{"formula": "Ge2C", "sg": "P-3m1", "case": "on the lattice of Si2C", "xc": "DFT (PBE)", "average nearest-neighbour interatomic distance [Å]": 2.029, "Ge-site bond distance averaged over the first neighbor shell [Å]": 2.219}